Simulation summary

Formula, Case, Theory, Remark, Result
amorphous InGaZnO4, "O atom (bonded to 2 In and 2 Zn; 2.97 Å from the defect) at an O vacancy holding one H (charge -1; as H on metal; the missing O was bonded to 1 In, 1 Ga and 1 Zn; nearest metals In at 1.8 Å, Zn at 1.9 Å, Ga at 2.1 Å, In at 2.7 Å and In at 3.5 Å)", HSE06 on r2SCAN geometries, "such values missed their lab check; a learned potential made the glass; it may ionize in a larger cell; metals trap two of the electrons, and in HSE06 such forms are almost never as stable as charge +1", oxygen-17 quadrupolar coupling C_Q -3.07 MHz
a-In–Ga–Zn–O with cation ratio In:Ga:Zn = 2:1:1, "O atom (bonded to 2 In and 1 Ga; to 3 In and 1 Ga without the defect; 2.23 Å from the defect) at an O vacancy (charge +2; the missing O was bonded to 4 In; nearest metals In at 2.1 Å, In at 2.2 Å, In at 2.6 Å, In at 2.9 Å and In at 3.5 Å)", r2SCAN meta-GGA, such values missed their lab check; a learned potential made the glass, oxygen-17 quadrupolar coupling C_Q 5.34 MHz; quadrupolar asymmetry parameter ηQ 0.28
Ga-Zn-O in the amorphous phase (Ga:Zn at. ratio 1:2), "O atom (bonded to 1 Ga and 3 Zn; 3.10 Å from the defect) at an O vacancy holding one H (charge +1; as H on metal; the missing O was bonded to 2 Ga and 1 Zn; nearest metals Ga at 1.7 Å, Zn at 2.9 Å, Ga at 3.0 Å, Zn at 3.4 Å and Zn at 3.4 Å)", LAK on r2SCAN geometries, such values missed their lab check; a learned potential made the glass, oxygen-17 quadrupolar coupling C_Q 2.59 MHz
Ga₂O₃ (amorphous), "O atom (bonded to 3 Ga at 1.87 to 1.90 Å), quenched sample no. 2, free of defects", HSE06 on r2SCAN geometries, such values missed their lab check; a learned potential made the glass, oxygen-17 quadrupolar coupling C_Q 5.83 MHz